With DFT-PBEsol, we obtain for rhombohedral Zr₂V₂C₃N (space group R-3m, rhombohedral) a K0 of 276 GPa.
Calculations on rhombohedral MgCd₂ZnTe₄ (space group R3m, rhombohedral) (R3m site ordering, fraction of unlike pairs = 20%) with DFT-HSE06 yield a heat of formation of -0.69 eV per atom.
Calculations on orthorhombic C₃H₃IO₂ (space group Cmce, orthorhombic) with rVV10 yield an electron effective mass of 2.01 m₀.
Calculations on orthorhombic Fe₂CoAl₂Ga₂ (space group Fmmm, orthorhombic) with r2SCAN-L yield a density of states within about 0.2 eV of the Fermi energy of 0.398 states/eV per atom.
With DFT-r2SCAN, we obtain for FeCo2Sn (space group P4/mmm) a density of states within about 0.2 eV of the Fermi energy of 0.240 states/eV per atom, an average vF of 6.628 10⁵ m/s, a spin polarisation near the Fermi level of 20.32 % and a largest local magnetic moment (spin contribution) of 3.161 μ_B.
With DFT-r2SCAN, we obtain for orthorhombic Sr₂PdPt₅Al₄ (space group Cmmm, orthorhombic) (remark: doubtful) a density of states within about 0.4 eV of the Fermi energy of 0.248 states/eV per atom.
With HLE17, we obtain for orthorhombic YBr₃ (space group Pmmn, orthorhombic) a reciprocal of the direction-averaged inverse hole effective mass of 3.761 m₀.
With PBEsol+SOC, we obtain for C15 EuRh₂ (biaxial ε∥ = -2.4%, (001) plane) a calculated E_gap of 0.00 eV.
Calculations on monoclinic Al₂SSe₂ (space group Cc, monoclinic) (+1% uniaxial strain parallel to [001]) with DFT-r2SCAN yield an electron effective mass of 0.27 m₀.
Calculations on orthorhombic Fe₂TlTe₃ (space group Cmcm, orthorhombic) (AFM ↑↓↑↓) with DFT-HSE06 yield a net spin moment of 0.00 μ_B/atom.
Calculations on C4Cl4S3 (space group P-1) with r2SCAN+rVV10 yield an electron effective mass of 2.03 m₀.
Calculations on Ni2CuSn (space group Fm-3m) (-2% biaxial strain in the (111) plane) with HSEsol yield a density of states within about 0.2 eV of the Fermi energy of 0.346 states/eV per atom, an average vF of 9.424 10⁵ m/s, an E_strain of 11.33 meV atom⁻¹ and a half-trace of the in-plane stress tensor (compression negative) of -7.431 GPa.
Calculations on rhombohedral Bi₃SbSeTe₅ (space group R3m, rhombohedral) ((0001) in-plane biaxial strain of +3%, no out-of-plane cell relaxation) with rev-vdW-DF2 yield a calculated E_gap of 0.20 eV.
Calculations on fcc Ar (space group Fm-3m, cubic) (biaxial ε∥ = +0.8%, (111) plane) with DFT (LDA) yield a calculated E_gap of 8.35 eV. In experiments on unstrained Ar (fcc, Fm-3m), the band gap is 14.15 eV.
With MS0, we obtain for cubic Li₆PO₅I (space group F-43m, cubic) (biaxial ε∥ = +2%, (001) plane) an E_strain of 2.302 meV atom⁻¹ and a half-trace of the in-plane stress tensor (compression negative) of 2.484 GPa.
With DFT-PBEsol, we obtain for cubic VFeCoGa (space group F-43m, cubic) an average volume per atom of 11.4 A^3/atom.
Calculations on DyCr2Fe10 (space group Immm) with DFT-PBE yield a lattice parameter along the a axis of 4.661 Å, a b-axis lattice constant of 8.341 Å and a lattice constant c of 8.430 Å.
Calculations on monoclinic TiCo₅ (space group Cm, monoclinic) ((010) in-plane biaxial strain of +1.5%, no out-of-plane cell relaxation) with DFT-PBEsol yield a net spin moment of 0.89 μ_B/atom.
With DFT-r2SCAN, we obtain for trigonal ThCu₂Sb₂ (space group P-3m1, trigonal) a density of states within about 0.2 eV of the Fermi energy of 0.099 states/eV per atom, a modulus of rigidity (Hill average) of 22.10 GPa, a Young's modulus (Voigt–Reuss–Hill average) of 60.75 GPa, a c11 of 159.3 GPa, a c12 of 56.51 GPa and a c13 of 43.37 GPa.
Calculations on Nb6Cr2Sn (space group Imm2) (+1.5% biaxial strain in the (001) plane) with DFT-r2SCAN yield a lattice parameter along the a axis of 3.294 Å, a b-axis lattice constant of 9.733 Å, a lattice constant c of 9.625 Å, a volumetric mass density of 8.395 g cm⁻³, an average nearest-neighbor distance of 2.704 Å and a d_min(Nb–first shell) of 2.611 Å.
Calculations on EuCo4P3 (space group P4/mmm) with DFT-HSE06 yield a density of states within about 0.2 eV of the Fermi energy of 0.284 states/eV per atom, a spin polarisation near the Fermi level of 13.81 % and a largest local magnetic moment (spin contribution) of 6.899 μ_B.
With DFT (LDA), we obtain for cubic TaCo (space group Pm-3m, cubic) (remark: not the ground state; doubtful) an average volume per atom of 13.5 A^3/atom.
Calculations on cubic LiZrIrSi (space group F-43m, cubic) with r2SCANh yield a calculated E_gap of 2.24 eV.
With DFT-HSE06, we obtain for a two-dimensional structure of SnMgSSe (+0.75% in-plane biaxial strain) a calculated direct band gap of 2.333 eV.
With TASK, we obtain for AlPS2Se2 (space group P1) (remark: doubtful) a reciprocal of the direction-averaged inverse hole effective mass of 0.927 m₀.
With rev-vdW-DF2, we obtain for cubic NbV₄Co (space group F-43m, cubic) a net spin moment of 0.23 μ_B/atom.
With DFT-PBEsol, we obtain for rhombohedral Mg₂Sc₃GaO₈ (space group R-3m, rhombohedral) an electron effective mass of 0.39 m₀.
With DFT-r2SCAN, we obtain for trigonal Mg₂Y₃Sn (space group P-3m1, trigonal) a heat of formation of -0.40 eV per atom.
Calculations on Rb2AgRhCl6 (space group Fm-3m) with DFT-r2SCAN yield an average volume per atom of 25.3 A^3/atom.
Calculations on rhombohedral YLa₃O₆ (space group R-3, rhombohedral) with DFT-r2SCAN yield a volumetric mass density of 5.665 g cm⁻³, an average nearest-neighbor distance of 2.318 Å, a lattice parameter along the a axis of 6.092 Å, a lattice constant c of 16.46 Å and a mean distance d_avg of the 6 nearest atoms from the La site of 2.457 Å.
Calculations on Mg4S2SeTe (space group P3m1) (-1% biaxial strain in the (0001) plane) with DFT-PBEsol yield a wavenumber of the lowest-lying optical phonon at the Brillouin zone centre (negative if imaginary) of 33.27 cm⁻¹.
With DFT-r2SCAN, we obtain for monoclinic Ta₃Si₅Ge (space group C2, monoclinic) a density of states within about 0.2 eV of the Fermi energy of 0.335 states/eV per atom, a modulus of rigidity (Hill average) of 150.3 GPa, a Young's modulus (Voigt–Reuss–Hill average) of 357.1 GPa, a ν (Hill average) of 0.188, a longitudinal sound speed in the polycrystalline material of 6.413 km/s and a vt (polycrystal) of 3.977 km/s.